Computed values

We ran PBEsol ΔSCF on r2SCAN+rVV10 geometries on a surface Cu atom (bonded to H and 9 Cu, and to Si of the adsorbate; level with the adsorbate-free surface's top heavy atom; one of 2 alike) beside intact adsorbed SiH3(NMe2) on clean Cu(111) surface (coverage = 1.14/nm2) (remark: its lab check passed, but had no case like this) and found that its core-level Cu 2p3/2 binding energy (from the Fermi level, calibrated to one measured line) is 933.39 eV and its core-level Cu 2p3/2 binding-energy shift (relative to the substrate's own line) is 0.58 eV.